Calculated properties

Calculations on the etch step F2(g) → F (on a further Ge and a further Ge) + F (on the site's neighbour Ge), with the surface's Ge-Ge parted (the first reaction of F2 near the Ge-Ge back bond of (*Ge)2(*GeF)GeF) on (100) germanium with a 2×1 dimer reconstruction and every dimer atom singly F-terminated (simulation cell of 1.28 nm²) with r2SCAN+rVV10 (remark: this method missed its lab check on barriers; another bond may react more easily) yield an activation barrier (from the adsorbed state) of 0.05 eV, a transition-state energy (relative to the separated reactants) of -0.23 eV, a reverse barrier of 4.54 eV and an overall barrier (largest rise from any state to a later one) of 0.05 eV.
Calculations on the reaction PH2C(CH3)3(g) → PHC(CH3)3* + H* (dissociative adsorption; PHC(CH3)3 goes to the Ga atom and H to the As atom) at two bonded surface atoms (bare Ga and bare As) on clean GaAs(110) (1.35 nm² cell) with r2SCAN+rVV10 (remark: this method missed its lab check on barriers) yield an activation barrier (from the adsorbed state) of 1.48 eV, a transition-state energy (relative to the separated reactants) of 0.25 eV and a reverse barrier of 0.87 eV.
Calculations on the etch step (*O)3Si(OH) + H2O(g) → (*O)2Si(OH)2 + *OH (H2O breaking the Si-O back bond) on α-cristobalite SiO2(101) with 4.9 NH2 per nm² (simulation cell of 1.63 nm²) with rev-vdW-DF2//r2SCAN+rVV10 (remark: r2SCAN+rVV10 missed its lab check on barriers; a higher saddle may lie on the way; the surface is metastable, as it has a lower form) yield an activation barrier (from the adsorbed state) of 1.63 eV, a transition-state energy (relative to the separated reactants) of 1.12 eV and a reverse barrier of 1.17 eV.
With r2SCAN+rVV10, we obtain for the reaction O-BCl2* + H2O → O-BCl(OH)* + HCl (co-reactant's ligand exchange; following O-H* + BCl3 → O-BCl2* + HCl; the grafted B is bonded to two O of the surface) on hydroxylated monoclinic HfO2(-111) surface bearing 2.3 terminal OH and 2.3 bridging OH per nm² (in-plane supercell area of 1.31 nm²) (remark: this method missed its lab check on barriers; the barrier may be largely the molecule's release from another site; the reference surface relaxed to a lower form) an activation barrier (from the adsorbed state) of 1.69 eV and a transition-state energy (relative to the separated reactants) of 0.39 eV.
Calculations on the reaction Zn(C2H5)2(g) → ZnC2H5* + C2H5* (dissociative adsorption) at two atoms of one trimer (bare As and bare As) on (2×2) reconstruction of clean InAs(111)B (A = 1.92 nm² per surface cell) with r2SCAN+rVV10 (remark: this method missed its lab check on barriers) yield an activation barrier (from the adsorbed state) of 0.76 eV, a transition-state energy (relative to the separated reactants) of 0.10 eV, a reverse barrier of 1.38 eV and an overall barrier (largest rise from any state to a later one) of 0.76 eV.
With PBE0-D3(BJ) on r2SCAN+rVV10 geometries, we obtain for the reaction Si-Si + NH3 → Si-NH2 + H-Si of one molecule with one Si-Si bond in amorphous Si40O70 cell representing SiOₓ at x = 1.75 (for a typical Si–Si bond of 2.31 Å, with 3 O and 1 Si neighbors on the attacked atom and 3 O and 1 Si on the leaving atom, whose other bonds make angles of 104°, 112° and 113° with this bond) (remark: barely checked against measurements; the glass is a bond-switching model; other bonds change too; probably about 0.2 eV too low, to judge by coupled cluster on molecules; includes the molecule's move from another atom, where it may react more easily) an activation barrier (from the molecule's lowest state beside the bond) of 3.01 eV.
With RPBE//r2SCAN+rVV10, we obtain for the reaction O-H* + Sn(OMe)4 → O-Sn(OMe)3* + MeOH (first ligand exchange) on a-InGaZnO4 surface with an areal OH density of 6.9 × 10¹⁴ cm⁻² (in-plane supercell area of 1.16 nm²) (remark: r2SCAN+rVV10 missed its lab check on barriers; one patch of a glass that a learned potential made) an activation barrier (from the adsorbed state) of 0.67 eV, a transition-state energy (relative to the separated reactants) of 0.24 eV, a reverse barrier (from the adsorbed products) of 0.34 eV and an overall barrier (largest rise from any state to a later one, desorption included) of 0.67 eV.
Calculations on the reaction Si-O + H2S → Si-SH + H-O of one molecule with one Si-O bond in amorphous Si2N2O (at one 1.64 Å bond picked as typical, with the attacked Si bonded to 1 O and 3 N, and the leaving O to 2 Si at an angle of 133° to the bond) with r2SCAN on r2SCAN+rVV10 geometries (remark: barely checked against measurements; a learned potential made the glass; other bonds change too; probably about 0.2 eV too low, to judge by coupled cluster on molecules; includes the molecule's move from another atom, where it may react more easily; the attacked bond doesn't fully break) yield an activation barrier (from the molecule's lowest state beside the bond) of 2.14 eV.
With HSE06-D3(BJ)//r2SCAN+rVV10, we obtain for the etch step (*N)3Si(NH2) + HCl(g) → (*N)2SiCl(NH2) + *NH (HCl breaking the Si-N back bond) on β-Si3N4(10-10) with 4.5 NH2 and 4.5 NH per nm² (1.32 nm² cell) (remark: r2SCAN+rVV10 missed its lab check on barriers; a higher saddle may lie on the way; a proton is already shared or passed in the adsorbed state; the saddle covers only a later part of the step) an activation barrier (from the adsorbed state) of 2.32 eV.
With rev-vdW-DF2//r2SCAN+rVV10, we obtain for the reaction NH2N(CH3)2(g) → NH2* + N(CH3)2* (dissociative adsorption; NH2 goes to the In rest atom and N(CH3)2 to the In adatom) at an adatom and the nearest rest atom (bare In and bare In) on clean InN(0001)-(2×2) with In adatoms (A = 1.30 nm² per surface cell) (remark: r2SCAN+rVV10 missed its lab check on barriers; its electronic state is in doubt; the surface has already gained unpaired spins) an activation barrier (from the adsorbed state) of 0.77 eV.
Calculations on the reaction O-H* + MgCp2 → O-Mg(C5H5)* + CpH (first ligand exchange) on hydroxylated α-Al2O3(0001), with 5.1 terminal OH and 5.1 bridging OH per nm² (1.37 nm² cell) with rev-vdW-DF2//r2SCAN+rVV10 (remark: r2SCAN+rVV10 missed its lab check on barriers; other bonds change too) yield an activation barrier (from the adsorbed state) of 0.59 eV, a transition-state energy (relative to the separated reactants) of -0.78 eV and a reverse barrier (from the adsorbed products) of 0.89 eV.
With r2SCAN+rVV10, we obtain for the reaction O-H* + AlMe2(OiPr) → O-AlMe(OiPr)* + CH4 (first ligand exchange) on hydroxylated wurtzite ZnO(10-10), with 3.0 terminal OH, 3.0 bridging OH and 3.0 H2O per nm² (1.34 nm² cell) (remark: this method missed its lab check on barriers) an activation barrier (from the adsorbed state) of 0.80 eV, a transition-state energy (relative to the separated reactants) of -1.43 eV and a reverse barrier (from the adsorbed products) of 0.72 eV.
Calculations on the reaction SiH2Cl2(g) → SiH2Cl* + Cl* (dissociative adsorption; SiH2Cl goes to the N rest atom and Cl to the Al adatom) at an adatom and the nearest rest atom (bare Al and bare N) on clean AlN(000-1)-(2×2) with Al adatoms (A = 1.00 nm² per surface cell) with r2SCAN+rVV10 (remark: this method missed its lab check on barriers; no saddle was found; the barrier from the intact adsorbed state is unknown) yield an activation barrier (from the start of the path) of 0.00 eV.
Calculations on the reaction ZnEt* → Zn* + Et* (further dissociation; following ZnEt2 → ZnEt* + Et*; the grafted Zn is bonded to three W of the surface) on W(110) surface, no adsorbates or surface termination groups (A = 1.13 nm² per surface cell) with r2SCAN+rVV10 (remark: not checked against measurements; the saddle may be that of another motion) yield an activation barrier of 0.28 eV and a reverse barrier of 0.30 eV.
With rev-vdW-DF2//r2SCAN+rVV10, we obtain for the etch step (*C)3CH + I(g) → (*C)3C• + HI(g) (I• taking H) on hydrogen-terminated diamond(111), one H atom per top C (surface area of 0.88 nm² per cell) (remark: r2SCAN+rVV10 missed its lab check on barriers; no saddle was found; semilocal DFT tends to lower or remove radicals' barriers; the gas has taken charge in one state, which semilocal DFT tends to put too low) an activation barrier (from the adsorbed state) of 1.81 eV.
With RPBE//r2SCAN+rVV10, we obtain for the reaction SiH2Cl* → SiH2* + Cl* (further dissociation; following SiH2Cl2 → SiH2Cl* + Cl*; the grafted Si is bonded to one Pt of the surface) on Pt(111) surface, no adsorbates or surface termination groups (A = 1.07 nm² per surface cell) (remark: not checked against measurements; its electronic state is in doubt) an activation barrier of 0.54 eV and a reverse barrier of 0.34 eV.